Computed values

tetragonal MgInGa6 (P4/mmm)
functional: DFT-r2SCAN
density: 6.09 g/cm³

ErP (Fm-3m)
functional: DFT-r2SCAN
unscreened plasma energy of free electrons: 2.04 eV
lowest plasmon: 16.99 eV
sunlight absorbed by an opaque piece: 63 %
daylight through a 10 nm film: 41 %
mean interband ε2 from 800 to 2500 nm: 6.5